DyCu3S3 (space group R-3, rhombohedral); r2SCAN meta-GGA; dysprosium 5d occupation number per atom 2.1; copper 3d occupation number per atom 9.7; occupied Cu 3d band centre relative to the VBM -2.37 eV; sulfur 3p occupation number per atom 4.9; occupied S 3p band centre relative to the VBM -4.37 eV
La4Ag3Zn2 (space group P-3m1, trigonal); r2SCAN meta-GGA; lanthanum 5d occupation number per atom 2.5; occupied La 5d band centre relative to E_F -1.65 eV; lanthanum 4f occupation number per atom 0.2; occupied La 4f band centre relative to E_F -1.23 eV; silver 4d occupation number per atom 9.7; occupied Ag 4d band centre relative to E_F -4.89 eV
VOF2 (space group P3_1, trigonal); r²SCAN+U; vanadium 3d occupation number per atom 2.9; occupied V 3d band centre relative to the VBM -3.45 eV; oxygen 2p occupation number per atom 4.6; occupied O 2p band centre relative to the VBM -3.50 eV; fluorine 2p occupation number per atom 5.6; occupied F 2p band centre relative to the VBM -4.58 eV
Co3SnB (space group Pm-3m, cubic); r2SCAN meta-GGA; cobalt 3d occupation number per atom 7.9; occupied Co 3d band centre relative to E_F -2.31 eV; tin 5s occupation number per atom 1.4; occupied Sn 5s band centre relative to E_F -8.58 eV; tin 5p occupation number per atom 2.8; occupied Sn 5p band centre relative to E_F -4.31 eV
Ce2VZnAs2O2 (space group P-4m2, tetragonal); r2SCAN meta-GGA; zinc 3d occupation number per atom 10; occupied Zn 3d band centre relative to E_F -8.14 eV; arsenic 4s occupation number per atom 1.6; occupied As 4s band centre relative to E_F -11.70 eV; arsenic 4p occupation number per atom 4.1; occupied As 4p band centre relative to E_F -3.47 eV
BaSrCa2In4 (space group R-3m); r2SCAN meta-GGA; barium 5p occupation number per atom 5.9; occupied Ba 5p band centre relative to E_F -13.70 eV; indium 5s occupation number per atom 1.6; occupied In 5s band centre relative to E_F -5.18 eV; indium 5p occupation number per atom 2.7; occupied In 5p band centre relative to E_F -1.34 eV
BaAg6In6 (space group Immm, orthorhombic); r2SCAN meta-GGA; barium 5p occupation number per atom 5.9; occupied Ba 5p band centre relative to E_F -13.63 eV; silver 4d occupation number per atom 9.8; occupied Ag 4d band centre relative to E_F -5.10 eV; indium 5s occupation number per atom 1.3; occupied In 5s band centre relative to E_F -5.35 eV
Ag5Cl2F3 (space group C2/m, monoclinic); r2SCAN meta-GGA; silver 4d occupation number per atom 9.9; occupied Ag 4d band centre relative to the VBM -1.85 eV; chlorine 3p occupation number per atom 5.5; occupied Cl 3p band centre relative to the VBM -3.59 eV; fluorine 2p occupation number per atom 5.7; occupied F 2p band centre relative to the VBM -3.89 eV
Sc3Hf2TaN6 (space group C2/m); r2SCAN meta-GGA; nitrogen 2p occupation number per atom 4.2; occupied N 2p band centre relative to E_F -5.24 eV
AgAuP3 (space group C2/m, monoclinic); r2SCAN meta-GGA; silver 4d occupation number per atom 9.8; occupied Ag 4d band centre relative to the VBM -4.62 eV; gold 5d occupation number per atom 9.6; occupied Au 5d band centre relative to the VBM -4.30 eV; phosphorus 3p occupation number per atom 3.5; occupied P 3p band centre relative to the VBM -4.63 eV
Cs6I3Br2F (space group C2/m, monoclinic); r²SCAN+rVV10; fluorine 2p occupation number per atom 5.9; occupied F 2p band centre relative to the VBM -1.72 eV
Cs2TiGe3O9 (space group P6_3/m, hexagonal); r2SCAN meta-GGA; cesium 5p occupation number per atom 5.9; occupied Cs 5p band centre relative to the VBM -6.04 eV; titanium 3d occupation number per atom 1.9; occupied Ti 3d band centre relative to the VBM -2.87 eV; germanium 4s occupation number per atom 0.5; occupied Ge 4s band centre relative to the VBM -7.18 eV
Sr2Rh4SnBi3 (space group P-4m2, tetragonal); r2SCAN meta-GGA; rhodium 4d occupation number per atom 8.6; occupied Rh 4d band centre relative to E_F -2.27 eV; tin 5s occupation number per atom 1.5; occupied Sn 5s band centre relative to E_F -7.68 eV; tin 5p occupation number per atom 2.8; occupied Sn 5p band centre relative to E_F -2.98 eV
Pd7B3 (space group P63mc); r2SCAN meta-GGA; palladium 4d occupation number per atom 9.2; occupied Pd 4d band centre relative to E_F -3.44 eV; boron 2p occupation number per atom 2.3; occupied B 2p band centre relative to E_F -4.82 eV
Y2Cr2Ge2C (space group C2/m); r2SCAN meta-GGA; yttrium 4d occupation number per atom 2.0; chromium 3d occupation number per atom 5.0; occupied Cr 3d band centre relative to E_F -2.36 eV; germanium 4s occupation number per atom 1.3; occupied Ge 4s band centre relative to E_F -9.16 eV; germanium 4p occupation number per atom 3.1
VNi15Cu4 (space group P4/mmm); r2SCAN meta-GGA; vanadium 3d occupation number per atom 3.9; occupied V 3d band centre relative to E_F -2.81 eV; nickel 3d occupation number per atom 8.8; occupied Ni 3d band centre relative to E_F -2.04 eV; copper 3d occupation number per atom 9.7; occupied Cu 3d band centre relative to E_F -3.05 eV